Calculated properties

Calculations on Fe2P-type Pd₂Ge with SCAN yield an average volume per atom of 14.8 Å³ per atom.